Simulation summary

H-transfer step from adsorbed CH3C(C)CHC(CH3)CHO to the Ru(0001) surface, CH3C(C)CHC(CH3)CHO* → CH3C(C)CHC(CH3)CO* + H* by r2SCAN+rVV10//rev-vdW-DF2 (remark: not checked against measurements) → reaction energy (each species adsorbed separately) -0.74 eV
reaction CHC(O)O* + O* → CC(O)O* + OH* on the Ir(211) surface by RPBE//rev-vdW-DF2 (remark: not checked against measurements) → reaction energy (each species adsorbed separately) -0.34 eV
reaction chain-C6* → 2 CCC* on Ni-terminated δ-Ni2Si(100) (axes b < a < c), chain-C6: a chain of bare carbon atoms by RPBE//rev-vdW-DF2 (remark: not checked against measurements) → reaction energy (each species adsorbed separately) 1.26 eV
amorphous SiO2 with 4.1 OH/nm², reaction [C5H9O2]* + Mo(CO)6 → [C5H9O2]Mo(CO)5* + CO at a full inhibitor layer of pivalic acid (bound by tBuCOOH + OH* → C5H9O2* + H2O; 2.8 per nm²), less one molecule per cell,, supercell area of 1.45 nm² by ωB97M-V//r2SCAN+rVV10 (remark: not checked against measurements; one patch of a glass that a learned potential made; the separated products may be too high; the slab has a lower form) → reaction energy (from the separated reactants to the separated products) 0.24 eV
clean copper (111) surface, reaction [C4H9S]* + Hf(OiPr)4 → OiPr* + [C4H9S]Hf(OiPr)3* (Hf(OiPr)4 = tetraisopropoxohafnium) at a full inhibitor layer of butanethiol (bound by BuSH → C4H9S* + ½ H2; 6.1 per nm²), supercell area of 1.48 nm² by rev-vdW-DF2//r2SCAN+rVV10 (remark: not checked against measurements; a product has no bond to the surface, and might desorb; a surface atom is drawn up, over an unknown barrier) → reaction energy (from the separated reactants to the adsorbed products) 1.98 eV
AlN(0001) with 0.75 ML NH2 and 0.25 ML NH3 on the surface Al atoms, after the reaction N-H* + MoF6 → N-MoF5* + HF, reaction MoF5* + H2 → MoHF4* + HF, supercell area of 1.00 nm² by r2SCAN+rVV10 (remark: not checked against measurements; the polar slab has an unscreened field; the precursor's own reaction is doubtful; the reference surface relaxed to a lower form) → reaction energy (from the separated reactants to the separated products) 1.06 eV
CO* dissociation to C* and O* on Mo(110) at a precoverage of 7.1 CO nm⁻², A = 1.12 nm² by RPBE//rev-vdW-DF2 (remark: not checked against measurements; the layer rearranges into a higher form than its reference, and a lower one may exist) → reaction energy (each species adsorbed separately) -1.07 eV
CH3C(CH3)N* → CH3C(CH2)N* + H* on Co/Si-terminated CoSi(100) by RPBE//rev-vdW-DF2 (remark: not checked against measurements) → reaction energy (each species adsorbed separately) 0.80 eV
O-transfer step from adsorbed N2O to the Rh(111) surface, N2O* → N2* + O* by optB88-vdW//rev-vdW-DF2 (remark: not checked against measurements) → reaction energy (each species adsorbed separately) -2.65 eV
O loss from MoO2I* to give MoOI* and O* on the Si-terminated (10-11) facet of hexagonal-phase MoSi2 by rev-vdW-DF2 (remark: this method puts whole depositions too far uphill) → reaction energy (each species adsorbed separately) -0.10 eV
O-transfer step from adsorbed CoO(CH2CHCH2) to the Co(0001) surface, CoO(CH2CHCH2)* → Co(CH2CHCH2)* + O* by RPBE//rev-vdW-DF2 (remark: this method puts whole depositions too far uphill) → reaction energy (each species adsorbed separately) 0.19 eV
Si(100)-(2×1):H with one H per dimer atom, etch step (*Si)2(*SiH)SiH + F2(g) → (*Si)(*SiH)SiHF + *SiF (F2 breaking the Si-Si back bond; biaxially strained by +2%), in-plane cell area of 1.23 nm² by RPBE//r2SCAN+rVV10 (remark: not checked against measurements) → reaction energy (from the separated reactants to the product) -6.15 eV